rhombohedral ordered Ta₀.₇₅Nb₀.₂₅S₂ (R-3m) by MACE-MPA-0 (machine-learned potential) (remark: doubtful: it includes the strain energy of another functional's geometry) => E_mix (ref. TaS₂ and NbS₂, both R-3m) -4.292 meV/atom
monoclinic ordered Ta₀.₅Nb₀.₅S₂ (P2/m) by r2SCAN (remark: doubtful: it includes the strain energy of another functional's geometry) => E_mix (ref. TaS₂ and NbS₂, both R-3m) -3.578 meV/atom